First-principles data

We ran r²SCAN on (111) cleavage through a layer of substitutional S on Si sites in CoSi₂ (Fm3̄m, #225) (C1 fluorite type, S density 2.05 nm⁻² (1/4 planar primitive cells), cell kept neutral, split between atomic planes 1.53 Å apart, Si as the outermost layer on each side) (remark: not checked against measurements) and found that its change in the work of rigid separation from the pure host value, per sulfur atom is -1.89 eV, its maximum traction under rigid separation is 26.5 GPa and its peak traction change Δσ_max/σ_max,0 relative to the pure crystal is -13.8 %.